Compound; Symmetry; Case; Functional; ΔEf [eV atom⁻¹]
WMoTe4; Pm; sheet, 1 layer; PBE+D3(BJ); -0.04